Computed values

At the MACE-MPA-0 (machine-learned potential) level, V_Mg^0 in ordered Mg0.5Zn0.5Se (#156) (36 atoms per supercell, pure elements as reference) shows a defect formation enthalpy ΔHf of 3.87 eV.
According to DFT-PBEsol, V_Hf^0 (site 3 of 3) in ordered Hf1.5Ti0.5CN (#160) (32-atom simulation cell) has a D(E) averaged from about 0.4 eV below to about 0.4 eV above EF of 0.180 states/eV per atom.
At the MACE-MPA-0 (machine-learned potential) level, Zr5SiSb3 (#193) shows a volume of 21.1 Å^3/atom.
According to DFT-PBEsol, AgBi2S3Br (#11) has a shortest interatomic distance d_min of 2.597 Å.
According to DFT-HSE06, Al12As9SbP2 (#6) (remark: doubtful: it includes the strain energy of another functional's geometry) has an E_mix (ref. Al4As3Sb and Al4As3P, both Pmm2) of 3.874 meV/atom.
At the DFT-PBEsol level, Sn_Sb in a sheet of MnBiSbTe4 (site fraction 1/4) (remark: doubtful) shows a WF of 4.51 eV.
At the PW91 level, a Ga2AlP2As(11-20) slab (#156) (3.9-Å-thick slab) shows an electron affinity (EA) of 3.57 eV.
According to DFT (LDA), the (110) facet of cubic diamond (C) (film thickness: 18.9 Å, termination: H) has a calculated lowest direct band-gap energy E_dir of 2.026 eV. Experimentally, bulk C (diamond, Fd-3m) has a smallest direct gap of 7.3 eV.
At the DFT (LDA) level, a Te-I(0001) slab (17.9-Å-thick slab) shows a valence band maximum below the vacuum level of 5.30 eV. As measured, Te (P3121) has an ionisation energy of 4.9 eV (photoemission threshold).
At the DFT-PBEsol level, C_N (next to 3 Si) in ordered Ge1.5Si1.5N4 (#174) (site fraction 1/16) shows a total magnetic moment per cell of 1 μ_B and a max. atomic spin moment ms of 0.228 μ_B.
At the PBE+D3(BJ) level, TiSnS4 (#12) shows an E_form of -0.89 eV atom⁻¹.
At the DFT-PBEsol level, a neutral O vacancy (next to 6 Zn) in MgZnO2 (P-3m1) (48-atom cell, from the pure elements) shows a defect formation enthalpy ΔHf of 4.26 eV.